DFT results

| compound | symmetry | case | method | remark | result |
|---|---|---|---|---|---|
| amorphous SiO₂ surface bearing 4.1 OH per square nanometre | - | etch step (*O)3Si(OH) + HF(g) + HF(g) → (*O)2SiF(OH) + *OH + HF(g) (HF breaking the Si-O back bond, with a second HF as the proton's relay), Si site with initial Si–O bond lengths of 1.60, 1.63, 1.64 and 1.64 Å, cell area 1.45 nm² | r2SCAN+rVV10 | not checked against measurements; one patch of a glass that a learned potential made; one site of one small amorphous model; the surface is metastable, as it has a lower form | co-adsorption energy of both molecules before reaction (negative if bound) -1.07 eV; reaction energy (from the separated reactants to the separated products) -1.09 eV; reaction energy (from the separated reactants to the separated products, at the best site found) -1.68 eV; reaction energy (from the separated reactants to the adsorbed products, before desorption) -1.35 eV |
| amorphous In₂O₃ | - | O atom (neighbours In at 2.07 Å (which has 5 O), In at 2.17 Å (6 O), In at 2.24 Å (6 O); 2.66 Å from the defect) at an O vacancy (charge +2; the missing O was bonded to 4 In; nearest metals In at 2.1 Å, In at 2.2 Å, In at 2.3 Å, In at 2.7 Å and In at 3.5 Å) | r2SCAN with a full core hole | such values missed their lab check; a learned potential made the glass; the structure isn't a minimum in HSE06; includes a lasting rearrangement of the glass | shift of the onset of the O K-edge absorption (relative to the same atom without the defect) -0.55 eV; shift of the centroid of the O K-edge absorption (relative to the same atom without the defect) -0.07 eV |
| C₂H₄(a) → CH₂CH(a) + H(a) on the Rh(111) surface with a preadsorbed carbon density of 4.0 atoms/nm² | - | A = 1.01 nm² | harmonic transition-state theory on r2SCAN+rVV10//rev-vdW-DF2 | the same calculation in rev-vdW-DF2 missed its lab check on clean surfaces' barriers; any barrier to entering the layer is left out; the slab's lower magnetic state isn't used | log10 of the reaction probability per collision from the gas (300 °C, if the layer doesn't block it) 0.0 |
| clean (110) surface of molybdenum | - | hexamethyldisilazane adsorbed, 1.12 nm² surface unit cell, gas-phase pressure of 10 Pa | transition-state theory on r2SCAN+rVV10 | - | log10 of the equilibrium fractional coverage by the intact molecule, ignoring reactions (250 °C) -4.9 |
| TiAl3 | I4/mmm | Fe on Al's site, the lowest of the inequivalent sites | DFT (r2SCAN) | not checked against measurements | solution energy (against bulk Fe and bulk Al) 1.08 eV |
| amorphous multicomponent oxide with In, Ga and Zn cations in a mole ratio of 3:2:1 | - | In atom (with a share of the trapped electrons; neighbours O at 2.05, 2.10 and 2.24 Å; nearest metal Ga at 2.62 Å; 2.09 Å from the defect) at an O vacancy holding one H (charge -1; as H on metal; the missing O was bonded to 2 In, 1 Ga and 1 Zn; nearest metals Ga at 2.1 Å, In at 2.1 Å, Zn at 2.4 Å, In at 2.5 Å and In at 3.6 Å) | r2SCAN ΔSCF | not checked against measurements; a learned potential made the glass; metals trap two of the electrons, and in HSE06 such forms are almost never as stable as charge +1; includes a lasting rearrangement of the glass; without the cell's charged background, about 0.2 eV higher per unit of positive charge | core-level In 3d binding-energy shift (relative to its element's mean in the defect-free film) -0.08 eV |
| CaF₂ (calcium fluoride) | No. 225 | substitutional S on the F site (SF) | hybrid DFT (HSE06) | - | distance from the S atom to its nearest neighbour, F (charge +5) 1.61 Å; displacement of the S atom from the lattice site (charge +5) 1.89 Å; distance from the S atom to its nearest neighbour, F (charge +3) 1.81 Å; displacement of the S atom from the lattice site (charge +3) 1.80 Å; distance from the S atom to its nearest neighbour, F (charge +1) 1.89 Å; displacement of the S atom from the lattice site (charge +1) 0.04 Å |
| cleavage of hydrogen from surface-bound AlH₃I, with AlH₂I and H both staying adsorbed, on Al₃Ta(110) terminated by aluminum | - | - | r2SCAN+rVV10//rev-vdW-DF2 | this method puts whole depositions too far uphill | reaction energy (each species adsorbed separately) 0.15 eV |
| Ni2Al3 | P-3m1 | interstitial H, most stable site, H next to 1 Ni and 1 Al | DFT (r2SCAN) | rough, from a coarse k-mesh | relaxation volume 2.0 Å³ |
| the gas-phase dissociation SiBr(NMe2)3⁻ → Si(NMe2)3⁻ + Br | - | - | ωB97M-V//ωB97X-D3(BJ) | not checked against measurements; the ion is at best metastable; a dipole-bound anion wouldn't show in this basis | dissociation energy at 0 K 2.57 eV |
| amorphous InGaZnO4 (cooled at 3 K/ps) | - | O atom (bonded to 2 In and 2 Ga; 2.79 Å from the defect) at interstitial H (charge -1; as H on metal; nearest metals In at 1.8 Å, Ga at 1.9 Å, Ga at 2.5 Å, Ga at 2.8 Å and In at 3.8 Å) | DFT (r2SCAN) | such values missed their lab check; a learned potential made the glass; usually not the lowest form at this charge; includes a lasting rearrangement of the glass | quadrupole coupling C_Q of ¹⁷O -3.81 MHz; field-gradient asymmetry η 0.38 |
| reaction Mo(N(CH3)2)4* → Mo(N(CH3)2)3* + N(CH3)2* on Mo/N-terminated β-Mo2N(001) | - | - | optB88-vdW//rev-vdW-DF2 | this method puts whole depositions too far uphill | reaction energy (each species adsorbed separately) -1.52 eV |
| sapphire (alumina) | - | Fe interstitial (Feᵢ), net charge +2 e | DFT-PBEsol | - | distance from Fe to O (the 6 nearest O) 1.95 Å; stretching force constant between Fe and O (the 6 nearest O) 10.6 eV/Å²; distance from Fe to Al (the 2 nearest Al) 2.22 Å; stretching force constant between Fe and Al (the 2 nearest Al) 9.9 eV/Å² |
| antipolar orthorhombic Pbca HfO₂ with a cerium cation fraction of 6.25% | - | epitaxially strained to the (111) plane of the polar phase at 0% biaxial strain, in its own lowest-energy orientation, single Hf₃₀Ce₂O₆₄ SQS | DFT (r2SCAN) | not checked against measurements | energy relative to the polar Pca21 film -10.6 meV per formula unit |
| InGaZnO₄ (R3m) with [Ge_Ga] = 7.7×10²⁰ cm⁻³ (6.25% of all Ga sites) | - | Ga and Zn on separate crystal planes, periodically arranged neutral dopants, cell fixed to the undoped r2SCAN one, spin-orbit interaction omitted | LAK on r2SCAN geometries | not checked against measurements | dopant scattering potential for electrons (rms matrix element times cell volume, between states 0.60 Å⁻¹ apart and 1.09 eV from the band edge) 66 eV Å³ |
| the gas-phase reaction Ir(C5Me5)(C2H4)2 + NH3 → Ir(NH2)(C2H4)2 + C5Me5H | - | - | ωB97M-V | not checked against measurements; the saddle lies below the separated products; the barrier from the reactants' complex may be much higher | activation enthalpy at 298 K (one step, from separated reactants) 209.7 kJ/mol; Gibbs energy of activation at 298 K and 1 bar (one step, from separated reactants) 261 kJ/mol; Gibbs energy of activation at 500 K and 1 bar (one step, from separated reactants) 296 kJ/mol; Gibbs energy of activation at 700 K and 1 bar (one step, from separated reactants) 331 kJ/mol; activation entropy at 298 K and 1 bar (one step, from separated reactants) -171 J/(mol K) |